| Crystal | Space group | Case | Method | Mean density of states in a window of roughly ±0.2 eV centred on EF [states/eV per atom] |
|---|---|---|---|---|
| RhIrGe₄ | I4₁/amd | (100) slab, 8.3 Å thick layer | r²SCAN+SOC | 0.491 |